DFT results

[ωB97M-V/C-PCM//B3LYP-D4] aqueous-phase Si–O bond cleavage of Si(NH2)(OH)2–OSiH3 (silicon oxynitride cluster) by OH⁻ in the presence of N(CH3)4⁺, extra explicit H2O: 3, etchant: 1 mol/L, preassociated, mechanism: associative (remark: this method missed its lab check): Gibbs free energy of association of the separated reactants into the reactant complex at 25 °C = -20.0 kJ/mol, free energy of the Si–O bond-forming transition state TS1 relative to the isolated reactants at 25 °C = 25.7 kJ/mol, relative Gibbs energy of intermediate 1 (adduct, 25 °C, separated reactants = 0) = -1.4 kJ/mol, free energy of the hydrogen-transfer transition state TS2 with respect to the isolated reactants at 25 °C = 9.3 kJ/mol, Gibbs energy ΔG of the 2nd intermediate (addition complex) relative to the infinitely separated reactants at 25 °C = -6.6 kJ/mol, G(INT3, adduct) − G(separated reactants) at 25 °C = -9.7 kJ/mol